Computed values

We ran r2SCAN on AlInSb2 (space group P-4m2) and found that its energy of mixing from InSb and AlSb in the F-43m structure is 8.630 meV/atom.